DFT results

bare (110) surface of InP, band of the rock of CH3 bonded to N (the higher in wavenumber of 2 such; one mode per cell) at the reacting site after the step SiMe3(NMe2) → SiMe3* + NMe2*, lateral cell size 1.5 nm² by PBEsol (remark: not checked against measurements; the product may have lower forms) -> IR intensity per cell from the dynamic dipole normal to the surface 1.2 km/mol
pristine W(110), band of the antisymmetric C-H stretch of CH3 bonded to C (2 modes per cell) at the reacting site after the step EtSH → SEt* + H* (EtSH dissociates at a bond to H), lateral cell size 1.1 nm² by rev-vdW-DF2 (remark: not checked against measurements; the product may have lower forms) -> IR intensity per cell from the dynamic dipole normal to the surface 5.2 km/mol
amorphous InGaZnO<sub>4</sub> with 6.9 OH/nm², band of the rock of CH3 bonded to C (mixed with the C-C stretch of CH3 bonded to C; the 3rd highest in wavenumber of 3 such; 2 modes per cell) at the reacting site before the step O-H* + O-SiH2(NHtBu)* → (O)2SiH2* + tBuNH2 (earlier: SiH2(NHtBu)2 binds at O-H and loses NHtBu as tBuNH2), lateral cell size 1.2 nm² by PBEsol (remark: not checked against measurements; one small patch, and a learned potential made the glass; rough, from few k-points) -> per-cell infrared absorption intensity summed over x and y in the surface plane 34 km/mol
amorphous Al2O3 with 7.2 OH per nm², band of the O-H stretch of hydrogen-bonded OH bonded to two Al (the higher in wavenumber of 2 such; one mode per cell), 1.1 nm² cell by PBEsol (remark: not checked against measurements; one small patch, and a learned potential made the glass; rough, from few k-points) -> per-cell infrared absorption intensity summed over x and y in the surface plane 130 km/mol